Computed values

β-Ga2O3 (C2/m), S on O's site next to a vacancy of Ga, on the Ga site with 4 O neighbours at a mean 1.84 Å and the O site with 3 Ga neighbours at a mean 1.87 Å, net spin 1 μB at charge 0 and 0 μB at charge -1 by DD-r2SCAN (remark: the same atoms are lower as another defect) → configuration coordinate displacement ΔQ for the 0/-1 transition 3.54 amu^½ Å, max. atomic displacement, 0/-1 0.31 Å